Computed values

formula; case; theory; remark; dissociation energy (T = 0 K) [eV]
gas-phase dissociation RhCp(CO)(N2)⁻ (in loosely held pieces) → Rh(CO)(N2)⁻ + Cp; -; ωB97M-V//ωB97X-D3(BJ); "not checked against measurements; far from the other functionals"; 2.51
gas-phase dissociation SnEt2Cl⁺ → SnEtCl⁺ + C2H5; -; ωB97M-V//ωB97X-D3(BJ); not checked against measurements; 2.61
gas-phase dissociation Ag(dmae)⁺ → Ag⁺ + dmae; dmae: 2-dimethylaminoethoxo; ωB97M-V//ωB97X-D3(BJ); not checked against measurements; 2.39
the gas-phase dissociation TaCl3I⁻ → TaCl2I + Cl⁻; -; ωB97M-V//ωB97X-D3(BJ); "not checked against measurements; a ground state's spin is unsure"; 2.97
formation of the S⁺ fragment ion from gaseous MoSF3⁺ by neutral loss of MoF3; -; ωB97M-V//ωB97X-D3(BJ); not checked against measurements; 5.35
the gas-phase dissociation GeCl(OEt)⁻ → Ge(OEt)⁻ + Cl; -; ωB97M-V//ωB97X-D3(BJ); not checked against measurements; 4.48
gas-phase reaction ReOF4⁻ → ReF4 + O⁻; -; ωB97M-V//ωB97X-D3(BJ); not checked against measurements; 7.53
formation of the Br⁺ fragment ion from gaseous LaBr3⁺ by neutral loss of LaBr2; -; ωB97M-V//ωB97X-D3(BJ); not checked against measurements; 6.93
gas-phase dissociation CoCl2(OMe2)⁻ (in loosely held pieces) → CoCl2⁻ + Me2O; -; ωB97M-V//ωB97X-D3(BJ); not checked against measurements; 0.23
gas-phase dissociation ZrCl3(NEtMe)⁻ → ZrCl3⁻ + NEtMe; -; ωB97M-V//ωB97X-D3(BJ); "not checked against measurements; a ground state's spin is unsure"; 3.51
gas-phase dissociation ZrCpH3⁺ (rearranged) → ZrH3 + Cp⁺; -; ωB97M-V//ωB97X-D3(BJ); not checked against measurements; 5.74
gas-phase dissociation PH2(OSiMe3)⁺ → PH(OSiMe3) + H⁺; -; ωB97M-V//ωB97X-D3(BJ); not checked against measurements; 8.35